| crystal | space group | functional | energy of mixing from Mg2Ge and Mg2Si in the Fm-3m structure [meV/atom] |
|---|---|---|---|
| Mg4SiGe | P4/mmm, tetragonal | r²SCAN0 | 0.014 |